Simulation summary

At the HSE level, CuGaGeS4 (I-4) shows a volume of 20.5 Å³ per atom. At the r²SCAN+U level, CaVO2 (R-3m) shows a free path beyond which half of the heat is carried at 300 K by the Boltzmann equation in r2SCAN+U of 50.5 nm and a share of the heat-carrying phonons' scattering that is by four-phonon collisions at 300 K by the Boltzmann equation in r2SCAN+U of 5.3 %.